Formula & Space group & measured & Method & Result \\
\hline
MgV2Ir3Sb3 & Cc & - & r²SCAN & average volume per atom 18.9 Å³ per atom \\
Na2VCl4 & Cmmm & - & r2SCAN+U & me* 3.20 m_e \\
NaCuCoF5 & P-1, no. 2 & - & HSE & calculated smallest direct gap 3.92 eV \\
FeCoAlSi & Pmmm & - & r²SCAN & worst-axis resistivity scaling figure of merit ρ0 × λ 30.5 ×10⁻¹⁶ Ω m²; charge-current spin polarization Pj 19 % \\
VO(SO4)·5H2O & Pmn21 & VOSO4(H2O)5 (minasragrite, P21/c): density = 2.03 g/cm³ & r2SCAN+U+rVV10 & E_above_hull 1 meV/atom; D_calc 2.12 g/cm^3 \\
CsZnRhF6 & Imma, no. 74 & - & r²SCAN & ΔHf -2.42 eV atom⁻¹ \\
Hf6IrIn2 & P-62m, no. 189 & - & r²SCAN & spectral reflectance R(λ) at 450 nm 46 %; spectral reflectance R(λ) at 550 nm 48 %; spectral reflectance R(λ) at 633 nm 49 %; spectral reflectance R(λ) at 650 nm 50 % \\
PuBr3Cl & Imma, no. 74 & - & r2SCAN+rVV10 & occupied Cl 3p band center relative to the valence band maximum -2.70 eV \\
Ta2Be17 & R-3m & - & r²SCAN & spectral reflectance R(λ) at 450 nm 50 %; spectral reflectance R(λ) at 550 nm 48 %; spectral reflectance R(λ) at 633 nm 50 %; spectral reflectance R(λ) at 650 nm 51 % \\
Rb3ScF6 & Fm-3m & - & r²SCAN & E_above_hull 30 meV/atom; atomization energy per atom 4.67 eV atom⁻¹; D_calc 3.48 g/cm^3 \\
NiPdSi2 & P21/m, no. 11 & - & r²SCAN & Ni 3d partial density of states at the Fermi level per eV per Ni atom 0.42; Pd 4d partial density of states at the Fermi level per eV per Pd atom 0.14; Si 3p partial density of states at the Fermi level per eV per Si atom 0.25 \\
Hf4Zn3Ga & Pmmm, no. 47 & - & r²SCAN & average interband dielectric loss factor ε″ over the 800–2500 nm band 39 \\